Computed values

compound  system  theory  remark  result
gas-phase dissociative ionization e⁻ + BCl2(NMe2) → BCl2 + NMe2⁺ + 2 e⁻  -  PBE0-D3(BJ)//ωB97X-D3(BJ)  not checked against measurements; a ground state's spin is unsure; the ion is taken intact, though it has a lower isomer  thermochemical onset at 0 K 13.87 eV
gas-phase dissociation InHMeCl → InHCl + CH3  -  r2SCAN-D4//ωB97X-D3(BJ)  not checked against measurements  ΔE_diss(0 K) 2.41 eV
fully oxygen-covered TiN(111), with the O adatoms extending the N sublattice and a third of them carrying H  surface Ti atom (bonded to 3 O, and to 2 O of the adsorbate; 0.9 Å above the adsorbate-free surface's top heavy atom) beside reacted H2O2 (split into 2 × OH (on Ti)), coverage 1.08 per nm²  r2SCAN ΔSCF on r2SCAN+rVV10 geometries  its lab check passed, but had no case like this; an idealized termination; its calibration, in a metal, may not carry over; other products may be lower  Ti 2p3/2 XPS peak position on a Fermi-referenced binding-energy scale calibrated with one measured line 456.24 eV
interstitial N at the coincidence interface of Al3Sc(111) with Si-terminated 3C-SiC(111)  one solute atom per 1.16 nm², matched at 4:13 surface cells, rotated by 13.9°, SiC strained by 4.1% and 4.1%  DFT (r2SCAN)  not checked against measurements; an idealized interface, with no sites tried inside the SiC  segregation energy at the most stable site, relative to an interstitial site in bulk Al3Sc (negative = favourable) -1.86 eV